Task: estimate the PBEsol result for orthorhombic Ag₇In₅ intermetallic (Imm2) (+2.4% uniaxial strain along [100]).
Answer: d_max from Ag to its first coordination shell 3.219 Å and mean transverse normal strain -0.706 %

Q: What does PBEsol give for cubic copper vanadium selenide (CuV₂Se₄) (Fd3̄m) (remark: not the ground state; doubtful: it includes the strain energy of another functional's geometry)?
A: The E_f is -0.55 eV per atom.

Q: What does PBEsol give for LaNiSi2 (Cmcm)?
A: The average DOS within approximately ±0.2 eV of the Fermi level is 0.444 states/eV per atom.

Task: estimate the PBEsol result for orthorhombic silver gallium sulfide (AgGaS₂) (Ama2).
Answer: crystallographic density Dx 4.683 g/cm^3, ⟨dNN⟩ 2.328 Å, length of lattice vector a 7.915 Å, b 7.984 Å, c lattice constant 10.85 Å and avg. NN distance at the S site (4 neighbors) 2.411 Å
In experiments on AgGaS2 (chalcopyrite, I-42d), the density is 4.72 g/cm³ (X-ray).